Simulation summary

At the PBE level, the (100) surface of Ga4AlAs4Sb (Imm2) (4.1 Å film) shows an EA of 3.87 eV.

At the HSE06@PBE level, ordered Ga0.2Al0.8Sb(010) (#44) (10.9 Å slab) shows an EA of 3.93 eV.

At the PBE level, ordered AlAs0.75Sb0.25(11-20) (#160) (4.1 Å slab) shows an EA of 3.69 eV.

According to PBEsol, GaInAsP(11-20) (#156) (6.2 Å slab) has an EA of 4.30 eV.